Within PET-OMAD-S (machine-learned potential), Ge3Sn2SeTe4 (I4mm) (remark: without LO-TO splitting) is found to have a highest-frequency Γ mode without LO–TO splitting of 160 1/cm.
Within r²SCAN, MgTiFe₄ (F4̄3m) (remark: doubtful; without LO-TO splitting) is found to have a highest-frequency Γ mode without LO–TO splitting of 329 1/cm.
ordered Mo₀.₂₅W₀.₇₅ (Immm) was studied in PET-OMat-S (machine-learned potential) (remark: without LO-TO splitting), where its highest-frequency Γ mode without LO–TO splitting equals 247 1/cm.
Within r²SCAN, CaCuBiTe3 (P21/m) (remark: without LO-TO splitting) is found to have a highest-frequency Γ mode without LO–TO splitting of 168 1/cm.